Calculated properties

* SiH3I_ad → SiH3_ad + I_ad on TiSi2(021) (C49 phase, Si termination, axes b > c > a): RPBE//rev-vdW-DF2 (remark: not checked against measurements) energy of reaction with all species adsorbed separately -1.36 eV
* perovskite SrTiO3 with 1 Zn for Ti and 2 La for Sr in 8 formula units, lowest arrangement found, stress-free, space group P1, pseudocubic axes a ≤ b ≤ c: PBEsol on r2SCAN+rVV10 geometries (remark: not checked against measurements) average BEC of Sr along a 2.58 e, mean Sr BEC along b 2.55 e, mean Born effective charge Z*_cc of Sr 2.66 e, average BEC of La along a 4.01 e, mean La BEC along b 4.40 e, mean Born effective charge Z*_cc of La 4.21 e
* amorphous indium gallium zinc oxide with an atomic ratio of In:Ga:Zn = 3:1:1, O atom (bonded to 4 In; 3.52 Å from the defect) at interstitial H (charge -1; as a hydroxyl; nearest metals In at 2.7 Å, In at 2.7 Å, In at 3.0 Å, In at 3.3 Å and In at 3.5 Å): LAK on r2SCAN geometries (remark: such values missed their lab check; a learned potential made the glass; it may ionize in a larger cell; metals trap two of the electrons, and in HSE06 such forms are almost never as stable as charge +1) ¹⁷O quadrupolar coupling constant C_Q 2.11 MHz
* Si (silicon), substitutional boron impurity complexed with a substitutional gold impurity (B_Si–Au_Si), charge +1, spin 1/2, about C3v symmetry, nucleus: Au with 1 B at 2.23 Å and 3 Si at 2.51 Å, part of the defect, 2.23 Å from the atom with the most spin: hybrid DFT (HSE06) (remark: sensitive to the k-mesh) integrated spin magnetization in the atom's Voronoi volume 0.134 electrons, net s-electron spin within the atom's projector augmented-wave sphere 0.016 electrons, N_p↑ − N_p↓ in the atom's PAW sphere 0.081 electrons, d contribution to the site's PAW-sphere spin magnetisation 0.004 electrons
* PtSi (platinum silicide) in Pnma, (201) facet, outer planes as cut: Pt/Si/Pt/Si at depths of 0.0/0.1/0.3/0.6 Å, axes: 5.7 × 3.6 × 6.0 Å: r2SCAN+rVV10//rev-vdW-DF2 (remark: not checked against measurements) WF 5.23 eV; vs observed: PtSi (Pnma): work function = 5.4 eV (300 K)
* bare (110)-oriented molybdenum surface, surface Mo atom (bonded to 10 Mo, and to Hf of the adsorbate; level with the adsorbate-free surface's top heavy atom) beside the adsorbed product of the step Hf(NMe2)4 → Hf(NMe2)3* + NMe2*, coverage 0.89 per nm²: r2SCAN on r2SCAN+rVV10 geometries (remark: the product may have lower forms) initial-state Bader charge of Mo (no core hole) -0.27 e, Bader charge of Mo with the core hole (hole charge included) -0.73 e
* conversion of *cyclo[C(CH2CH3)(O)CHCHCHCH] to *EtCp and *O on the (0001) facet of Co: rev-vdW-DF2 (remark: this method missed its lab check) barrier height from the adsorbed reactant to the transition state 0.35 eV
* GaN (gallium nitride), vacancy on the gallium sublattice (V_Ga), charge -1, spin 1, about Cs symmetry, nucleus: Ga with 4 N at 1.92 to 1.95 Å, 1.93 Å from the atom with the most spin, mean of 2 alike: PBEsol on HSE06 geometries integrated spin magnetization in the atom's Voronoi volume 0.000 electrons
* Sr-substituted polar orthorhombic HfO2 with Sr on 3.12% of cation sites and 1.56% of the O sites vacant to compensate it, (001) film at +1% biaxial strain, one quasi-random Hf31SrO63 cell, single domain, axis 1 the long one and 3 along the polarization as counted from fluorite: DFT (PBEsol) (remark: not checked against measurements) stiffness coefficient C11 324 GPa, stiffness coefficient C22 364 GPa, stiffness coefficient C33 355 GPa, stiffness coefficient C23 115 GPa, stiffness coefficient C13 98 GPa, stiffness coefficient C12 116 GPa
* gas-phase dissociative ionization e⁻ + AlH(NEt2) → AlH + NEt2⁺ (rearranged) + 2 e⁻: B2GP-PLYP-D3(BJ)//ωB97X-D3(BJ) (remark: not checked against measurements) 0 K thermochemical threshold energy 7.56 eV
* the gas-phase dissociative ionization e⁻ + Si(CH2SiMe3)F3 → Si(CH2SiMe3)F2 + F⁺ + 2 e⁻: r2SCAN-D4//ωB97X-D3(BJ) (remark: not checked against measurements) 0 K thermochemical threshold energy 24.39 eV
* gas-phase reaction SiMe3(OMe) → SiMe3 + OMe: PBE0-D3(BJ) interatomic distance from silicon to the oxygen atom of the leaving ligand in the reactant 1.656 angstrom, sum of Wiberg-Mayer bond orders to the leaving ligand 0.77, relaxed force constant of the breaking bond 433 N/m, total Bader charge of the departing ligand in the reactant complex -0.84 e, electronic dissociation energy with fragments kept at their geometries in the reactant 480 kJ/mol
* CHNH2(ads) → NH2(ads) + CH(ads) on CoSi2(111) with Si termination: harmonic transition-state theory on optB88-vdW//rev-vdW-DF2 (remark: the same calculation in rev-vdW-DF2 missed its lab check on barriers) log10(k_1/s⁻¹), forward step, T = 200 °C 5.5, log10(k_1/s⁻¹), forward step, T = 300 °C 6.9, log10(k_1/s⁻¹), forward step, T = 400 °C 7.9, base-10 logarithm of the per-site reverse rate constant in s⁻¹ at 300 °C and unit coverages 5.3
* reaction CCC* → C2* + C* on Si-terminated TiSi(210) (axes b < c < a): harmonic transition-state theory on rev-vdW-DF2 (remark: this method missed its lab check on barriers; the surface itself rearranges) log10(k_1/s⁻¹), forward step, T = 200 °C -8.1, log10(k_1/s⁻¹), forward step, T = 300 °C -4.4, log10(k_1/s⁻¹), forward step, T = 400 °C -1.8, base-10 logarithm of the per-site reverse rate constant in s⁻¹ at 300 °C and unit coverages 2.2
* clean Ge(001)-2×1, with its top layer of Si, reaction SiH2Cl2(g) → SiH2Cl* + Cl* (dissociative adsorption; the two halves go to the two atoms of one dimer) at whichever two nearby dimer atoms give the lowest path (bare Si and bare Si), 2.56 nm² cell: r2SCAN+rVV10 R(Si-Si) in the transition-state geometry, new bond 2.98 angstrom, d(Cl–Si) at the TS (bond formed) 2.37 angstrom, TS bond length of the Si–Cl bond that is cleaved 2.18 angstrom, lower bound on the imaginary vibrational wavenumber of the transition state 53 1/cm
* gas-phase reaction Si3H8 → SiH3SiSiH3 + H2: transition-state theory on PBE0-D3(BJ) with Lindemann falloff (remark: the same calculation in ωB97M-V missed its lab check on main-group rates; the saddle lies below the separated products) log10(k/s⁻¹) at 300 °C and 100 Pa N2 -4.3
* HfZrO4 in Pc, vacancy of O next to a vacancy of Zr, an ordered alloy, in its lowest form at each charge: hybrid DFT (HSE06) (remark: not checked against measurements) (3-/4-) defect level above the top of the valence band 5.39 eV
* InAs (F-43m) with Sn on 3.7% of the In sites (6.6×10²⁰ cm⁻³), periodic array of neutral dopants, at the undoped r2SCAN+rVV10 lattice, no spin-orbit coupling: DFT (r2SCAN) (remark: the same calculation in HSE06 missed its lab check; the band is ill-defined at some k-points; the Fermi level is uncertain; the sampled k-points may miss some valleys) Fermi level position above the VBM 1.432 eV, increase in the optical absorption threshold energy 1.408 eV
* gaseous RhCp(N2)⁺, cation of: (cyclopentadienyl)(dinitrogen)rhodium: ωB97M-V//ωB97X-D3(BJ) multiplicity of the electronic ground state 2
* corundum (alumina), ruthenium at an interstitial site (Ru_i), net spin 2 μB at charge +4 and 1 μB at charge +3: hybrid DFT (HSE06) (remark: the same atoms are lower as another defect; it has rearranged away from the named sites; an unsure charge correction; such energies were too low in their lab check) vertical optical emission energy, conduction band to defect, charge +4 before capture 6.03 eV, vertical excitation energy from the VBM to the defect level, initial charge state +4 2.08 eV
* Ir (iridium) in Fm-3m, freestanding 1.77 nm (110) film, 13 atomic layers, 300 K, current along [001]: PBEsol on rescaled r2SCAN geometries (remark: not checked against measurements) ballistic electrical conductance per unit transverse length 27.8 G₀/nm, ballistic conductance per unit area 1.22 ×10¹⁵ S/m², (G_bal/A)/(G_bal/A)_bulk 0.593, σ/σ_bulk (same constant τ) 0.353
* the reactant complex of the gas-phase protolysis HfCl4 + HCOOH → Hf(HCOO)Cl3 + HCl, singlet: ωB97X-D3(BJ) Hf–Cl separation for the bond that undergoes scission in the reaction 2.41 angstrom, Mayer bond order for the hafnium–chlorine bond that undergoes cleavage in the reaction 0.89, H–O separation for the bond that undergoes scission in the reaction 0.99 angstrom, Mayer bond order for the hydrogen–oxygen bond that undergoes cleavage in the reaction 0.88, distance between the Hf and O atoms that become bonded in the reaction 2.27 angstrom, MBO(Hf–O) for the bond formed during the reaction 0.34
* AlF3 bulk in R-3c, etch reaction AlF3(s) + NH3(g) → AlF2(NH2)(g) + HF(g): rev-vdW-DF2//r2SCAN+rVV10 (remark: only r2SCAN+rVV10 has a lab check's verdict) overall reaction energy per removed atom 3.66 eV
* H-terminated In0.5Ga0.5P(001)-(2×2), reaction Al(CH3)3(g) + H* → Al(CH3)2* + CH4(g) (exchange with a surface group; the molecule's C atom bonds to the surface group's H atom, and the rest of the molecule stays on the surface) at a surface P atom, one H on each dimer, 1.28 nm² cell: rev-vdW-DF2//r2SCAN+rVV10 (remark: not checked against measurements; one random arrangement of the alloy) activation energy with respect to the adsorbed reactant 0.82 eV, E_TS relative to separated reactants -0.20 eV, reverse barrier height with respect to the products in their adsorbed state 0.92 eV
* monoclinic hafnium oxide in P21/c, boron at an interstitial site (B_i), charge -2, spin 1/2, about C1 symmetry, nucleus: Hf with 7 O at 2.05 to 2.24 Å, 4.72 Å from the atom with the most spin: hybrid DFT (HSE06) (remark: this charge is never the stable one) integrated spin magnetization in the atom's Voronoi volume 0.008 electrons, net s-electron spin within the atom's projector augmented-wave sphere 0.001 electrons, N_p↑ − N_p↓ in the atom's PAW sphere 0.001 electrons, d contribution to the site's PAW-sphere spin magnetisation 0.008 electrons
* amorphous SiO2 with 4.1 OH per nm², reaction O-H* + WCl5 → O-WCl4* + HCl at a full inhibitor layer of acetic acid (bound by AcOH + OH* → C2H3O2* + H2O; 3.4 per nm²), less one molecule per cell,, 1.45 nm² cell: r2SCAN+rVV10 (remark: not checked against measurements; one patch of a glass that a learned potential made; the slab has a lower form) ΔE_rxn (separated reactants → separated products) -0.02 eV
* non-crystalline Ga-Zn oxide of metal composition Ga:Zn = 2:1, Ga atom (bonded to 4 O; to 5 O without the defect; 3.24 Å from the defect) at interstitial H (charge -1; as H on metal; nearest metals Ga at 1.6 Å, Ga at 2.1 Å, Ga at 2.9 Å, Zn at 3.1 Å and Zn at 3.2 Å): DFT (r2SCAN) (remark: such values missed their lab check; a learned potential made the glass; usually not the lowest form at this charge; includes a lasting rearrangement of the glass) ⁷¹Ga quadrupolar coupling constant C_Q -24.9 MHz, quadrupolar asymmetry 0.59
* Ru on Ta's site in amorphous Ta50C25N25, mean over sites: PBEsol on r2SCAN geometries (remark: not checked against measurements; a learned potential made the glass; sites were chosen for an easy hop of the host's atom) vacancy binding energy, E_b, with a neighbouring Ta vacancy (positive if attractive) -0.51 eV
* the reaction Ta(NH)F3* + H* → Ta(NH)F2* + HF* on N-terminated ε-TaN(10-11): rev-vdW-DF2 (remark: this method missed its lab check; only an estimate, as no saddle converged; a reactant or product has no intact minimum) activation energy E_a (reference: reactants adsorbed separately) 2.77 eV
* the reaction SiHCl2* → SiCl2* + H* on Ni(111): harmonic transition-state theory on rev-vdW-DF2 (remark: this method missed its lab check on barriers; the saddle is mainly another motion than the bond's breaking) log10(k_1/s⁻¹), forward step, T = 200 °C 11.9, log10(k_1/s⁻¹), forward step, T = 300 °C 12.0, log10(k_1/s⁻¹), forward step, T = 400 °C 12.1, base-10 logarithm of the per-site reverse rate constant in s⁻¹ at 300 °C and unit coverages 6.2
* amorphous form of InGaZnO4, Ga atom (bonded to 4 O; 3.27 Å from the defect) at an O vacancy (charge 0; the missing O was bonded to 1 Ga and 2 Zn; nearest metals Zn at 1.6 Å, Ga at 1.7 Å, Zn at 1.8 Å, Zn at 2.7 Å and Zn at 3.3 Å): HSE06 on r2SCAN geometries (remark: such values missed their lab check; a learned potential made the glass) ⁷¹Ga quadrupolar coupling constant C_Q -24.1 MHz
* zinc-blende GaAs in F-43m, interstitial Mo, charge 0, atom: Ga with 4 As at 2.41 to 2.50 Å and 1 Mo at 2.56 Å, 2.6 Å from the defect: r2SCAN ΔSCF (remark: such values missed their lab check, which had only other elements; one k-point can split like atoms by about 0.3 eV) Ga 2p BE shift vs. pristine crystal -0.18 eV, initial-state contribution to the Ga 2p core-level shift relative to the perfect crystal -0.09 eV, ΔE_B(Ga 2p) due to final-state effects (vs. the pristine host) -0.09 eV